First-principles data

- NbWTe4 (space group P-6m2): rev-vdW-DF2 E_form -0.24 eV atom⁻¹
- FePt3 (space group P4/mmm): PBE density of states within about 0.4 eV of the Fermi energy 0.925 states/eV per atom, maximum local spin moment 3.302 μ_B [observed: FePt3 (phase not stated): ordered moment = 3.3 μB (for Fe)]
- GaIn₂PAs₂ (space group P3m1): PBE G_VRH 29.79 GPa, Young's modulus (Voigt–Reuss–Hill average) 75.61 GPa, c11 97.42 GPa, c12 34.56 GPa, c13 28.99 GPa, c33 112.0 GPa
- Cd2SeTe (space group R3m): PET-OMat-S (machine-learned potential) volume per atom 33.1 Å³/atom
- Mo3Si (space group Fm-3m), on the lattice of Fe3Si: PBE density of states within about 0.2 eV of the Fermi energy 0.481 states/eV per atom, mean magnitude of the group velocity on the Fermi surface 6.211 10⁵ m/s
- AlInCu₂Se₄ (space group P3̄m1): SevenNet-l3i5 (machine-learned potential) c44 4.84 GPa, Poisson's ratio (Hill) 0.383
- MoWV₂S₈ (space group P6̄m2): rev-vdW-DF2 volume per atom 17.5 Å³/atom
- CdMg₃O₄ (space group P2/m): PBE mass density 4.817 g/cm3, mean nearest-neighbor separation 2.166 Å, lattice parameter a 5.407 Å, lattice parameter b 3.108 Å, unit cell dimension c 10.39 Å, lattice angle β of the conventional cell 100.0 °
- moschelite (HgI) (space group I4/mmm), [100] axis strained uniaxially by -0.75%: rev-vdW-DF2 CBM effective mass 0.18 m_0
- Li₂F (space group P3̄m1): PET-MAD-S 1.6 (machine-learned potential) volume per atom 11.7 Å³/atom
- Hg4SSe3 (space group Cm): PBEsol E_form -0.18 eV atom⁻¹
- ZrMg₄N₄ (space group P4̄3m), under biaxial strain of +0.5% in the (001) plane: optB88-vdW calculated E_g 2.31 eV
- V₂TiHfO₈ (space group Pm): PBEsol volume per atom 16.6 Å³/atom
- In₂Sb₂Se₃Te₃ (space group Imm2), [001] axis strained uniaxially by -1%: PBEsol (remark: doubtful) density of states within about 0.2 eV of the Fermi energy 0.378 states/eV per atom
- PbHfBiLiO₆ (space group F4̄3m), under 9 GPa pressure: r2SCAN calculated E_g 1.51 eV
- Pt (space group Fm-3m): GFN1-xTB (tight binding) c11 197.1 GPa, c12 190.4 GPa, c44 -16.80 GPa [observed: C11 = 346.7 GPa (single crystal, 300 K), C12 = 251 GPa (fcc), C44 = 76 GPa (fcc)]
- PbBrI (space group P3m1), ε_biax = +1.6% in the (0001) plane, all other strains zero: rev-vdW-DF2 strain energy per atom 2.153 meV per atom, average in-plane stress (tensile positive) 0.579 GPa
- Ru₃PbO₈ (space group Cmmm), under biaxial strain of -1.5% in the (001) plane: SevenNet-0 (machine-learned potential) volume per atom 11.6 Å³/atom
- NbHfP₂ (space group P3̄m1), ordered, space group P3̄m1, 10% unlike pairs: PET-MAD-S 1.6 (machine-learned potential) volume per atom 17.1 Å³/atom
- PbSi3C4 (space group Pmm2), on the lattice of SnSi3C4: PBEsol softest optical mode frequency at q = 0 (negative if unstable) 133.1 cm-1
- BaBiO2Cl (space group Cmcm): LDA volume per atom 20.4 Å³/atom
- Al₈Co₂MgCa (space group Cmmm), ε_biax = +2% in the (001) plane, all other strains zero: r2SCAN (remark: doubtful: it includes the strain energy of another functional's geometry) strain energy per atom 15.53 meV per atom
- InBP₂ (space group P3m1): PBEsol softest optical mode frequency at q = 0 (negative if unstable) 69.33 cm-1
- NiRuSi₃ (space group I4mm): PBE density of states within about 0.2 eV of the Fermi energy 0.617 states/eV per atom, free-carrier plasma energy averaged over all directions 3.828 eV, ab-plane unscreened plasma frequency 4.081 eV, intraband plasma energy for polarisation parallel to the c axis 3.264 eV, ρ × λ (directional average) 14.62 10⁻¹⁶ Ω m², basal-plane ρλ 12.64 10⁻¹⁶ Ω m²
- KF, ultrathin sheet: PBEsol mean nearest-neighbor separation 2.599 Å, separation of the outermost nuclei along the surface normal 2.676 Å, lattice parameter a 3.675 Å, average distance from the K site to its 5 nearest neighbors 2.605 Å
- NbZr₂HfO₈ (space group Amm2), lattice fixed to that of HfZr₂GeO₈: PBE mean nearest-neighbor separation 2.030 Å, average distance from the Nb site to its 4 nearest neighbors 2.011 Å
- LaLuAl2O6 (space group I-42m), +3% biaxial strain in the (001) plane: PBEsol strain energy per atom 17.60 meV per atom, average in-plane stress (tensile positive) 8.758 GPa
- FeInCs₂F₆ (space group Fm3̄m): PBE+U E_form -2.72 eV atom⁻¹
- pyrite-type HAlO₂, +2.4% axial strain along [001] at fixed cross-section: PBE CBM effective mass 0.37 m_0
- Zn₂Sn₂S₃Se (space group P3m1): PBEsol CBM effective mass 0.47 m_0
- TaZrNbO₆ (space group P3m1): PBE volume per atom 10.7 Å³/atom
- ZnSiN2 (space group R3m), +1.6% biaxial strain in the (0001) plane: PBE+D3(BJ) softest optical mode frequency at q = 0 (negative if unstable) 166.3 cm-1